Crystal; Symmetry; Method; Result
Zr₃Ti₂Au₃; #193; DFT-r2SCAN; "shortest Ti–Ti distance 2.56 Å; Ti–Au nearest-neighbor distance 2.84 Å; Zr–Au nearest-neighbor distance 2.87 Å"
Ag₅Au₄Zn; #2; DFT-r2SCAN; "shortest Au–Au distance 2.82 Å; Au–Zn nearest-neighbor distance 2.83 Å; shortest Ag–Ag distance 2.84 Å; Ag–Au nearest-neighbor distance 2.84 Å"
C₇H₁₃Br₃OTe; #2; r2SCAN+rVV10; "H–O nearest-neighbor distance 0.98 Å; C–H nearest-neighbor distance 1.09 Å; shortest C–C distance 1.33 Å; C–Br nearest-neighbor distance 1.90 Å; C–Te nearest-neighbor distance 2.10 Å; H–Br nearest-neighbor distance 2.36 Å"
ScIr₆Ga₅; #71; DFT-r2SCAN; "Ir–Ga nearest-neighbor distance 2.60 Å; Sc–Ir nearest-neighbor distance 2.70 Å"
MnPt₄; #87; DFT-r2SCAN; "shortest Pt–Pt distance 2.74 Å; Mn–Pt nearest-neighbor distance 2.75 Å"
NaNpGeO₅; #15; r2SCAN+U; "Ge–O nearest-neighbor distance 1.75 Å; Np–O nearest-neighbor distance 2.08 Å; Na–O nearest-neighbor distance 2.37 Å"
CaY₅N₆; #12; DFT-r2SCAN; "Y–N nearest-neighbor distance 2.38 Å; Ca–N nearest-neighbor distance 2.52 Å"
SrCo₂Ga₂B; #123; DFT-r2SCAN; "Co–B nearest-neighbor distance 1.98 Å; Co–Ga nearest-neighbor distance 2.44 Å; Sr–B nearest-neighbor distance 2.90 Å"
Ca2HfNbAs4; P2/m; DFT-r2SCAN; "Nb–As nearest-neighbor distance 2.68 Å; Hf–As nearest-neighbor distance 2.71 Å; Ca–As nearest-neighbor distance 2.90 Å"
CeYO2Te; I4mm; DFT-r2SCAN; "Y–O nearest-neighbor distance 2.26 Å; Ce–O nearest-neighbor distance 2.34 Å; Y–Te nearest-neighbor distance 3.48 Å"
Hf2Ni9Sb; P4/mmm; DFT-r2SCAN; "shortest Ni–Ni distance 2.60 Å; Hf–Ni nearest-neighbor distance 2.61 Å; Ni–Sb nearest-neighbor distance 2.61 Å"
Sr₂BiAlO₆; #14; DFT-r2SCAN; "Al–O nearest-neighbor distance 1.93 Å; Bi–O nearest-neighbor distance 2.09 Å; Sr–O nearest-neighbor distance 2.53 Å"
Y₂Ni₄InGe₃; #115; DFT-r2SCAN; "Ni–Ge nearest-neighbor distance 2.30 Å; Ni–In nearest-neighbor distance 2.50 Å; Y–Ge nearest-neighbor distance 3.10 Å"
TiNbRh₂; #123; DFT-r2SCAN; "Ti–Rh nearest-neighbor distance 2.60 Å; Nb–Rh nearest-neighbor distance 2.87 Å"
LaAuIn₂; #139; DFT-r2SCAN; "Au–In nearest-neighbor distance 3.05 Å; La–Au nearest-neighbor distance 3.11 Å; La–In nearest-neighbor distance 3.39 Å"
Ni₂CuGa; #225; DFT-r2SCAN; "Ni–Cu nearest-neighbor distance 2.45 Å; Ni–Ga nearest-neighbor distance 2.45 Å"
K₂NaYBr₆; #14; r2SCAN+rVV10; "Y–Br nearest-neighbor distance 2.78 Å; Na–Br nearest-neighbor distance 2.89 Å; K–Br nearest-neighbor distance 3.25 Å"
Rh₂SnS₃; #164; DFT-r2SCAN; "Rh–S nearest-neighbor distance 2.34 Å; Rh–Sn nearest-neighbor distance 2.72 Å"
Mg₄Pd₃Zn; #123; DFT-r2SCAN; "Mg–Pd nearest-neighbor distance 2.72 Å; Mg–Zn nearest-neighbor distance 2.82 Å"
CeNpPO; #36; r2SCAN+rVV10; "Np–O nearest-neighbor distance 2.26 Å; Ce–O nearest-neighbor distance 2.46 Å; Np–P nearest-neighbor distance 2.79 Å"
BTe₃O₃F₁₅; #176; r2SCAN+rVV10; "B–O nearest-neighbor distance 1.37 Å; Te–F nearest-neighbor distance 1.84 Å"
Rb₃La₃PuS₈; #166; r2SCAN+rVV10; "Pu–S nearest-neighbor distance 2.72 Å; La–S nearest-neighbor distance 2.89 Å; Rb–S nearest-neighbor distance 3.35 Å"
BaNiPdGa; R3m; DFT-r2SCAN; "Ni–Ga nearest-neighbor distance 2.51 Å; Pd–Ga nearest-neighbor distance 2.54 Å; Ba–Ni nearest-neighbor distance 3.11 Å"
TiNbRu₂; #123; DFT-r2SCAN; "Ti–Ru nearest-neighbor distance 2.65 Å; Nb–Ru nearest-neighbor distance 2.74 Å"